Simulation summary

| crystal | space group | functional | remark | energy of mixing from Zn4Se3Te and Zn4S3Te in the Pmm2 structure [meV/atom] |
|---|---|---|---|---|
| ordered ZnSe₀.₅S₀.₂₅Te₀.₂₅ | Pm | HSE06 | doubtful: it includes the strain energy of another functional's geometry | 3.224 |